Computed values

Task: estimate the vdW-DF result for an arsenic-for-germanium substitution (next to 2 Ni, 3 Pd and 1 Pt) in PtPd2NiGe4 (Pm) (As doping level: 25%).
Answer: density of states within about 0.4 eV of the Fermi level 0.383 states/eV per atom

Task: estimate the PBE+D4 result for the neutral arsenic self-interstitial in ordered Ga0.75Al0.25As (P1) (32 atoms per supercell) (remark: doubtful: the moment doesn't fit the electron count, so bands are partly filled on this k-mesh).
Answer: net spin moment of the cell 0.893 μB and largest spin moment on one atom 0.343 μB